compound, symmetry, method, result
Sc₂InN, "P6₃/mmc, hexagonal", r2SCAN+rVV10, ΔH_f -1.4 eV atom⁻¹
Rb2PdTe2, Immm, r2SCAN+rVV10, lowest zone-center optical phonon frequency 15 cm⁻¹; frequency of the highest optical mode at the Γ point (LO–TO splitting included) 204 cm⁻¹
Na₂PbSe₂, "P-3m1, trigonal", HSE06, calculated bandgap energy 2.0 eV
YScAs₂, "P4/mmm, tetragonal", GGA-PBEsol, resistivity ρ at 300 K 24 uOhm cm